1. RaH₂ in No. 129: DFT-r2SCAN density 6.04 g/cm³, energy above competing phases 22 meV/atom, cohesive energy 2.56 eV/atom
2. SrCu₂GeSe₄ in No. 40: r²SCAN+rVV10 hole mass in the heaviest direction 2.32 mₑ, holes' distance to the next band at their edge 0.41 eV, electrons' least distance to the next band, among the states near their edge 0.89 eV, holes' least distance to the next band, among the states near their edge 0.28 eV, greatest mass of either carrier in any direction 2.32 mₑ
3. CaMgZr₂N₄ in No. 119: DFT-r2SCAN (remark: without LO-TO splitting) highest zone-center phonon frequency 560 cm-1
4. kesterite-type CZTS: DFT-HSE06 computed least direct gap 1.34 eV
5. KNa₂Nb₂O₄ in No. 166: DFT-PBEsol volume 13 Å³/atom
6. lithium hafnium chloride in No. 12: DFT-HSE06 computed band gap 5.3 eV
7. BaMgSbH in No. 129: DFT-r2SCAN net magnetic moment 0.0 μB/atom
8. NaInTe₂ in No. 140: r²SCAN+rVV10 lowest optical vibration at Γ 48 cm⁻¹, highest vibration at Γ, with the longitudinal shift 194 cm⁻¹
9. NaBi₃O₄Br₂ in No. 38: DFT-r2SCAN largest coupling of a longitudinal thickness vibration 0.7 %, largest longitudinal piezoelectric strain coefficient 2.3 pC/N, largest longitudinal piezoelectric stress coefficient 0.22 C/m², largest longitudinal piezoelectric voltage coefficient 18.5 mV m/N, hydrostatic piezoelectric coefficient 6.0 pC/N, largest piezoelectric shear coefficient 5.7 pC/N
10. AgPb₂InS₄ in No. 12: DFT-r2SCAN (remark: without LO-TO splitting) highest zone-center phonon frequency 267 cm-1
11. ZnBe₂N₂ in No. 166: DFT-r2SCAN mean electron effective mass 0.42 m_e
12. ThPo in No. 194: r²SCAN+rVV10 density 10.99 g/cm³, energy above competing phases 149 meV/atom, cohesive energy 5.18 eV/atom, states at Fermi level 0.75 per eV per atom